Simulation summary

Formula & Symmetry & System & Functional & Remark & CBM depth below vacuum [eV] \\
\hline
Mo$_{2}$VCsO$_{8}$(10$\bar{1}$0) & P$\bar{3}$m1, trigonal & slab thickness = 9.8 Å & DFT (LDA) & - & 4.58 \\
Zr2NiS4 & Cm & (010) surface, 3.6 Å film & DFT-HSE06 & - & 4.22 \\
Hg2Zn3S5 & Imm2 & (100) surface, 5.9 Å film & DFT-PBEsol & - & 4.21 \\
In5PAs2Sb2 & Imm2 & (100) surface, 6.6 Å film & DFT (LDA) & - & 4.62 \\
NbRhO$_{4}$ & - & slab model of the (001) surface, thickness ≈ 13 Å, indices referred to the ordered cell, S substituted for the outermost O & HISS+SOC & - & 5.28 \\
ordered Mg$_{0.5}$Zn$_{0.5}$Se(110) & I$\bar{4}$2d, tetragonal & slab thickness = 6.2 Å & DFT-PBEsol & - & 3.55 \\
ZnSr$_{2}$NAs(100) & P2$_{1}$/m, monoclinic & slab thickness = 6.5 Å & PBEsol+U & - & 1.91 \\
TeSe$_{2}$ & C2, monoclinic & 2D sheet, thickness of 3 layers & DFT (LDA) & - & 4.20 \\
CuScSrTe$_{3}$(010) & P2$_{1}$/m, monoclinic & slab thickness = 10.5 Å & DFT-HSE06 & - & 3.72 \\
SrBa$_{2}$S$_{3}$(10$\bar{1}$0) & P$\bar{3}$m1, trigonal & slab thickness = 15.2 Å & HLE17 & - & 2.51 \\
AlInSe$_{3}$ & - & 2D sheet & DFT-r2SCAN & doubtful & 5.00 \\
monoclinic ScSr$_{2}$SbO$_{6}$(010) & - & slab thickness = 5.7 Å & WC & - & 1.95 \\